We ran ωB97M-V/C-PCM//B3LYP-D4 with no outer waters on the aqueous equilibrium [Fe(H2O)6]²⁺ + C2H2N3⁻ ⇌ [Fe(C2H2N3)(H2O)5]⁺ + H2O (ligand, in any protonation state: 1,2,4-triazole) (remark: the same calculation in ωB97M-V/SMD missed its lab check) and found that its base-10 logarithm of the binding constant K at 25 °C is 10.5.

We ran ωB97M-V/SMD//B3LYP-D4 with 12 explicit outer waters on the complexation reaction [ScCl(H₂O)₇]²⁺ + Cl⁻ → [ScCl₂(H₂O)₅]⁺ + 2 H₂O in water (remark: this method missed its lab check; the method's mean absolute error on like measurements is 1.8 log units) and found that its base-10 logarithm of the binding constant K at 25 °C is 0.9 and its standard Gibbs free energy of reaction at 25 °C is -5.0 kJ/mol.

We ran PBE0-D3(BJ)/SMD//B3LYP-D4 with 12 explicit outer waters on the complex formation equilibrium C₂H₃N₃ + [Co(H₂O)₆]²⁺ ⇌ [Co(C₂H₃N₃)(H₂O)₅]²⁺ + H₂O in aqueous medium (ligand, in any protonation state: 1,2,3-triazole) (remark: the same calculation in ωB97M-V/SMD missed its lab check; the method's mean absolute error on like measurements is 2.2 log units) and found that its base-10 logarithm of the binding constant K at 25 °C is 2.0.

We ran PBE0-D3(BJ)/SMD//B3LYP-D4 with 12 explicit outer waters on the aqueous equilibrium [Co(H2O)6]³⁺ + C6H5N3 ⇌ [Co(C6H5N3)(H2O)5]³⁺ + H2O (ligand, in any protonation state: benzotriazole) (remark: the same calculation in ωB97M-V/SMD missed its lab check; the method's mean absolute error on like measurements is 2.2 log units) and found that its base-10 logarithm of the binding constant K at 25 °C is 3.5.

When the complexation equilibrium [AgI₂(H₂O)]⁻(aq) + I⁻(aq) ⇌ [AgI₃]²⁻(aq) + H₂O is calculated with ωB97M-V/SMD//B3LYP-D4 with 12 explicit outer waters (remark: this method missed its lab check; the method's mean absolute error on like measurements is 1.8 log units), the base-10 logarithm of the binding constant K at 25 °C is 0.4 and the standard Gibbs free energy of reaction at 25 °C is -2.3 kJ/mol.

We ran ωB97M-V/SMD//B3LYP-D4 with 12 explicit outer waters on the binding of the C₂H₃O₂⁻ anion to [Sn(H₂O)₅]²⁺ yielding [Sn(C₂H₃O₂)(H₂O)₃]⁺ + 2 H₂O in water (ligand, in any protonation state: acetate) (remark: this method missed its lab check; the method's mean absolute error on like measurements is 1.8 log units) and found that its base-10 logarithm of the binding constant K at 25 °C is 1.6 and its standard Gibbs free energy of reaction at 25 °C is -9.2 kJ/mol.

When the solution-phase equilibrium C₂H₃O₂⁻ + [Al(C₂H₃O₂)(H₂O)₅]²⁺ ⇌ [Al(C₂H₃O₂)₂(H₂O)₄]⁺ + H₂O (solvent: water) (ligand, in any protonation state: acetate) is calculated with PBE0-D3(BJ)/SMD//B3LYP-D4 with no outer waters (remark: the same calculation in ωB97M-V/SMD missed its lab check; the method's mean absolute error on like measurements is 8.8 log units), the base-10 logarithm of the binding constant K at 25 °C is 10.9.

We ran ωB97M-V/SMD//B3LYP-D4 with 12 explicit outer waters on the binding of the C₃H₆NO₂⁻ anion to [Zn(H₂O)₆]²⁺ yielding [Zn(C₃H₆NO₂)(H₂O)₄]⁺ + 2 H₂O in water (ligand, in any protonation state: L-alaninate) (remark: this method missed its lab check; the method's mean absolute error on like measurements is 1.8 log units) and found that its base-10 logarithm of the binding constant K at 25 °C is 7.8 and its standard Gibbs free energy of reaction at 25 °C is -44.5 kJ/mol.

We ran DLPNO-CCSD(T)/CBS//B3LYP-D4 plus ωB97M-V/SMD solvation with no outer waters on the binding of the C₂H₄NO₂⁻ anion to [Zn(H₂O)₆]²⁺ yielding [Zn(C₂H₄NO₂)(H₂O)₄]⁺ + 2 H₂O in water (ligand, in any protonation state: glycinate) (remark: the same calculation in ωB97M-V/SMD missed its lab check; the method's mean absolute error on like measurements is 9.5 log units) and found that its base-10 logarithm of the binding constant K at 25 °C is 13.8.

We ran ωB97M-V/SMD//B3LYP-D4 with 12 explicit outer waters on the anation of [Ag(H₂O)₄]⁺ by I⁻ to form [AgI(H₂O)] + 3 H₂O in aqueous medium (remark: this method missed its lab check; the method's mean absolute error on like measurements is 1.8 log units) and found that its base-10 logarithm of the binding constant K at 25 °C is 3.7 and its standard Gibbs free energy of reaction at 25 °C is -20.8 kJ/mol.

We ran LC-ωPBE-D3(BJ)/SMD//B3LYP-D4 with no outer waters on [Bi(H₂O)₈]³⁺(aq) + H₃SiO₄⁻(aq) ⇌ [Bi(H₃SiO₄)(H₂O)₇]²⁺(aq) + H₂O (ligand, in any protonation state: silicate) (remark: the same calculation in ωB97M-V/SMD missed its lab check; the method's mean absolute error on like measurements is 8.8 log units) and found that its base-10 logarithm of the binding constant K at 25 °C is 16.7.

When the aqueous equilibrium [SnF3]⁻ + F⁻ ⇌ [SnF4]²⁻ is calculated with PBE0-D3(BJ)/SMD//B3LYP-D4 with 12 explicit outer waters (remark: the same calculation in ωB97M-V/SMD missed its lab check; the method's mean absolute error on like measurements is 2.2 log units), the base-10 logarithm of the binding constant K at 25 °C is -3.7.

When [Au(H₂O)₂]⁺(aq) + C₂H₃O₂⁻(aq) ⇌ [Au(C₂H₃O₂)(H₂O)](aq) + H₂O (ligand, in any protonation state: acetate) is calculated with r²SCAN-D4/SMD//B3LYP-D4 with no outer waters (remark: the same calculation in ωB97M-V/SMD missed its lab check; the method's mean absolute error on like measurements is 8.8 log units), the base-10 logarithm of the binding constant K at 25 °C is 11.6.

When Cl⁻ coordination to aqueous [CoCl₂(H₂O)₄] forming [CoCl₃(H₂O)₃]⁻ with loss of H₂O is calculated with PBE0-D3(BJ)/SMD//B3LYP-D4 with 12 explicit outer waters (remark: the same calculation in ωB97M-V/SMD missed its lab check; the method's mean absolute error on like measurements is 2.2 log units), the base-10 logarithm of the binding constant K at 25 °C is -3.6.

We ran r²SCAN-D4/SMD//B3LYP-D4 with 12 explicit outer waters on the displacement of 3 H₂O from aqueous [In(H₂O)₆]³⁺ by one C₄H₁₃N₃ to form [In(C₄H₁₃N₃)(H₂O)₃]³⁺ (ligand, in any protonation state: diethylenetriamine) (remark: the same calculation in ωB97M-V/SMD missed its lab check; the method's mean absolute error on like measurements is 1.9 log units) and found that its base-10 logarithm of the binding constant K at 25 °C is 13.1.

When F⁻ binding to [VOF(H₂O)₄]⁺ in water (giving [VOF₂(H₂O)₃] + H₂O) is calculated with PBE0-D3(BJ)/SMD//B3LYP-D4 with no outer waters (remark: the same calculation in ωB97M-V/SMD missed its lab check; the method's mean absolute error on like measurements is 8.8 log units), the base-10 logarithm of the binding constant K at 25 °C is 18.9.